{"formula": "orthorhombic Pt4Pd2Si3", "sg": "Amm2, #38", "xc": "PET-MAD-S 1.6 (machine-learned potential)", "formation enthalpy [eV per atom]": -0.66}
{"formula": "tetragonal ordered Mg0.5Cd0.25Zn0.25O", "sg": "P4/mmm, #123", "xc": "DFT (PBEsol)", "formation enthalpy [eV per atom]": -1.89}
{"formula": "monoclinic Zr2TiN3", "sg": "P2_1/m, #11", "xc": "DFT-LDA", "remark": "doubtful: it includes the strain energy of another functional's geometry", "formation enthalpy [eV per atom]": -2.14}
{"formula": "tetragonal Ba2ZrPbO6", "sg": "P4/mmm, #123", "xc": "DFT (PBE)", "formation enthalpy [eV per atom]": -2.51}
{"formula": "SrAl2HfO6", "sg": "R32", "xc": "MACE-MPA-0 (machine-learned potential)", "formation enthalpy [eV per atom]": -3.15}
{"formula": "rhombohedral RuNiSi4", "sg": "R-3m, #166", "xc": "RPBE", "remark": "doubtful: it includes the strain energy of another functional's geometry", "formation enthalpy [eV per atom]": -0.24}
{"formula": "rhombohedral ordered Zr0.5Ti0.5N", "sg": "R-3m, #166", "xc": "r2SCAN meta-GGA", "remark": "doubtful: it includes the strain energy of another functional's geometry", "formation enthalpy [eV per atom]": -1.92}
{"formula": "trigonal AlBNSb", "sg": "P3m1, #156", "xc": "DFT-LDA", "remark": "doubtful: it includes the strain energy of another functional's geometry", "formation enthalpy [eV per atom]": 0.13}
{"formula": "2H-Si0.5Ge0.5", "xc": "optB86b-vdW", "remark": "doubtful: it includes the strain energy of another functional's geometry", "formation enthalpy [eV per atom]": 0.04}
{"formula": "AgBiO2", "sg": "C2/m", "xc": "DFT-LDA", "formation enthalpy [eV per atom]": -0.97}
{"formula": "pyrochlore lutetium dititanate", "sg": "Fd-3m, #227", "xc": "r2SCAN+rVV10", "formation enthalpy [eV per atom]": -3.67}
{"formula": "rhombohedral BiRuTi2O6", "sg": "R3, #146", "xc": "LAK", "remark": "doubtful: it includes the strain energy of another functional's geometry", "formation enthalpy [eV per atom]": -2.20}
{"formula": "hexagonal trisodium arsenide", "sg": "P6_3/mmc, #194", "measured": "formation enthalpy -217.7 kJ/mol", "xc": "DFT (PBEsol)", "formation enthalpy [eV per atom]": -0.40}
{"formula": "monoclinic CuVP2O8", "sg": "P2_1/m, #11", "xc": "PBE+U", "formation enthalpy [eV per atom]": -2.33}
{"formula": "orthorhombic Ni3Cu3Sb2", "sg": "Pmm2, #25", "xc": "DFT-LDA", "remark": "doubtful: it includes the strain energy of another functional's geometry", "formation enthalpy [eV per atom]": -0.04}
{"formula": "monoclinic ordered MgI0.25Br1.75", "sg": "Cm, #8", "xc": "PET-OMAD-S (machine-learned potential)", "formation enthalpy [eV per atom]": -1.52}
{"formula": "monoclinic HfV3Si4", "sg": "Pm, #6", "xc": "DFT-LDA", "formation enthalpy [eV per atom]": -0.53}
{"formula": "orthorhombic Cd3SeTe2", "sg": "Imm2, #44", "xc": "PET-OMat-S (machine-learned potential)", "formation enthalpy [eV per atom]": -0.51}
{"formula": "VNb2CN2", "sg": "P3m1", "xc": "PET-MAD-S 1.6 (machine-learned potential)", "formation enthalpy [eV per atom]": -1.03}
{"formula": "In4TeSeS2", "sg": "Pm", "xc": "PET-OMat-S (machine-learned potential)", "remark": "doubtful: it relaxed to a cell whose proportions differ from the given one's by over 8%", "formation enthalpy [eV per atom]": -0.44}
{"formula": "trigonal tritin tetranitride", "sg": "P31c, #159", "xc": "PBE+D3", "remark": "doubtful: it includes the strain energy of another functional's geometry", "formation enthalpy [eV per atom]": 0.45}
{"formula": "Cr2OSCl2", "sg": "Pmm2", "xc": "SCAN", "remark": "doubtful: it includes the strain energy of another functional's geometry", "formation enthalpy [eV per atom]": -1.54}
{"formula": "rhombohedral ZnPb4Se4S4", "sg": "R3m, #160", "xc": "RPBE", "formation enthalpy [eV per atom]": -0.15}
{"formula": "Na2S3", "sg": "Cmc21", "measured": "Na2S3 (phase not stated): formation enthalpy -0.8968 eV/atom (298 K)", "xc": "PBE+D3", "formation enthalpy [eV per atom]": -0.80}
{"formula": "hexagonal Pb4C3Ge", "sg": "P6_3mc, #186", "xc": "DFT-LDA", "formation enthalpy [eV per atom]": 1.25}
{"formula": "orthorhombic Ge2N2O", "sg": "Cmc2_1, #36", "xc": "DFT (PBE)", "remark": "doubtful: it includes the strain energy of another functional's geometry", "formation enthalpy [eV per atom]": -0.54}
{"formula": "Pt2CuAl5", "sg": "Pm", "xc": "DFT (PBE)", "remark": "doubtful: it includes the strain energy of another functional's geometry", "formation enthalpy [eV per atom]": -0.50}
{"formula": "GaAlO3", "sg": "Cm", "xc": "MACE-MPA-0 (machine-learned potential)", "formation enthalpy [eV per atom]": -2.57}
{"formula": "cubic trizinc diantimonide", "sg": "Pn-3m, #224", "measured": "Zn3Sb2 (phase not stated): formation enthalpy -30.5 kJ/mol (298 K)", "xc": "PET-MAD-S 1.6 (machine-learned potential)", "formation enthalpy [eV per atom]": 0.07}
{"formula": "tetragonal Mg2FeRhNi4C2", "sg": "I4/mmm, #139", "xc": "PET-OMat-S (machine-learned potential)", "formation enthalpy [eV per atom]": -0.17}
{"formula": "tetragonal ordered Sn0.25Ge0.125Si0.625", "sg": "P-42m, #111", "xc": "DFT (PBEsol)", "formation enthalpy [eV per atom]": 0.11}
{"formula": "orthorhombic Sc2NbVGa4Sb4", "sg": "C222, #21", "xc": "PET-OMat-S (machine-learned potential)", "formation enthalpy [eV per atom]": -0.23}